Computed values

DFT (r2SCAN) run on MgTaAu2 in P4/mmm finished: E_f = -0.3 eV/atom
DFT (r2SCAN) run on LaY3Sb2Se2 in Pm finished: volume = 28 A^3/atom
DFT (PBEsol) run on Cd2Zn3Se3Te2 in R3m, +1% equibiaxial strain in (11-20) finished: volume = 27 A^3/atom
PET-OMat-S (machine-learned potential) run on GaAl2N3 in P63mc finished: volume = 11 A^3/atom
hybrid DFT (HSE06) run on Al3NPAs in P3m1, +1% biaxial strain in the (11-20) plane, other dimensions held finished: ΔE vs. the undeformed cell = 2.901 meV/atom, mean in-plane stress (negative in compression) = 2.594 GPa
DFT (PBEsol) run on corundum-type vanadium(III) oxide in R-3c, +1.6% [0001] uniaxial strain finished: average DOS within approximately ±0.2 eV of the Fermi level = 0.310 states/eV per atom, maximum atom-resolved spin moment = 0.869 μ_B; vs experimental value: unstrained V2O3 (R-3c): ordered moment 1.2 μB (for V)
hybrid DFT (HSE06) run on Sr2Zn2BiSbF2 in P4mm finished: computed smallest direct gap = 0.474 eV
DFT (PBEsol) run on AuZn2AlTe4 in I-42m (remark: doubtful: two programs disagree under PBEsol) finished: orientation-averaged phonon thermal conductivity at room temperature = 2.323 W m-1 K-1, 300 K lattice thermal conductivity (LTC) transverse to the c axis = 2.456 W m-1 K-1, Tr(κ_L)/3 at room temperature with zero isotopic mass variance = 2.343 W m-1 K-1
DFT (r2SCAN) run on K2TlVSe4 in I-42m finished: minimum optical phonon frequency ω_min at the Γ point (imaginary modes negative) = 41.93 cm⁻¹
PET-OMat-S (machine-learned potential) run on In4Bi in P-3m1 finished: minimum optical phonon frequency ω_min at the Γ point (imaginary modes negative) = 19.51 cm⁻¹
DFT (PBEsol) run on Ca2AsF in Pmmn finished: S-wave velocity of the polycrystalline material = 3.069 km/s, Debye temperature Θ_D from the average sound velocity = 363.6 K
AM05 run on WMo in Fd-3m finished: computed band gap = 0.0 eV
TASK run on BaSrTa2N2S4 in I4mm finished: computed smallest direct gap = 0.592 eV
DFT (r2SCAN) run on AgNi2AlO4 in I-42m, biaxially strained by +2.4% in the (110) plane, cell otherwise fixed finished: maximum atom-resolved spin moment = 1.650 μ_B, ΔE vs. the undeformed cell = -39.66 meV/atom, mean in-plane stress (negative in compression) = 2.729 GPa
DFT (r2SCAN) run on BaNbCuAs2 in I-4m2 finished: volume = 23 A^3/atom
PET-OMat-S (machine-learned potential) run on GeSiO4 in Cmmm, under an applied pressure of 6 GPa finished: orientation-averaged phonon thermal conductivity at room temperature = 50.09 W m-1 K-1, Tr(κ_L)/3 at room temperature with zero isotopic mass variance = 52.53 W m-1 K-1
hybrid DFT (HSE06) run on dimanganese nitride in P63/mmc, +2.4% equibiaxial strain in (0001) finished: minimum optical phonon frequency ω_min at the Γ point (imaginary modes negative) = 165.3 cm⁻¹
hybrid DFT (HSE06) run on Mg2Zn2S3Te in Amm2, under an applied pressure of 4 GPa finished: computed band gap = 2.1 eV
PET-OMAD-S (machine-learned potential) run on Sr2ScAlO6 in Fm-3m finished: Voigt–Reuss–Hill shear modulus = 61.93 GPa, E_Hill = 162.7 GPa, C11 = 270.6 GPa, C12 = 83.20 GPa, C44 = 46.66 GPa, Poisson's ratio from the Hill-averaged bulk and shear moduli = 0.314
DFT (r2SCAN) run on RuCoAl in Cmcm, -0.8% biaxial strain in the (001) plane finished: magnetization M = 0.9 μ_B/atom
MACE-MPA-0 (machine-learned potential) run on SrCuRuGe2 in I-4m2 finished: volume = 19 A^3/atom
N12 run on Cd3GeN in Pm-3m (remark: without LO-TO splitting) finished: maximum zone-center phonon frequency (no LO-TO splitting) = 388 cm⁻¹
DFT (PBEsol) run on Ag4ICl3 in Pm-3m finished: reciprocal of the direction-averaged inverse hole effective mass = 0.414 m₀, Voigt–Reuss–Hill shear modulus = 10.30 GPa, E_Hill = 29.04 GPa, ω_max(Γ) of the simulation cell = 162.2 cm⁻¹, Poisson's ratio from the Hill-averaged bulk and shear moduli = 0.410, polycrystalline longitudinal elastic wave velocity v_l = 3.284 km/s
DFT (r2SCAN) run on MgZr2Au3 in P4/mmm finished: average DOS within approximately ±0.2 eV of the Fermi level = 0.760 states/eV per atom
DFT (PBEsol) run on HfCo2ZnGe2 in P-3m1 finished: computed band gap = 0.0 eV
DFT (PBEsol) run on Cu5Ge in P2/m finished: average DOS within approximately ±0.4 eV of the Fermi level = 0.309 states/eV per atom
TASK run on Ca4MgZnP2As2 in Cm finished: CBM effective mass = 0.38 m₀
GFN1-xTB (tight binding) run on Co3NiSi8 in Pm-3m, +4.5% equibiaxial strain in (110) finished: ΔE vs. the undeformed cell = 24.33 meV/atom, mean in-plane stress (negative in compression) = 5.987 GPa
DFT (PBEsol) run on HfTiZr6 in Cmmm (remark: without LO-TO splitting) finished: maximum zone-center phonon frequency (no LO-TO splitting) = 193 cm⁻¹
DFT (r2SCAN) run on TaVGa in Imma finished: E_f = -0.3 eV/atom
DFT (r2SCAN) run on CdZn4S4Te in R3m finished: a = 3.977 Å, lattice constant c = 49.08 Å, mass density = 4.666 g cm⁻³, average nearest-neighbor distance = 2.382 Å
DFT (LDA) run on Y2PdSn in Amm2 finished: volume = 24 A^3/atom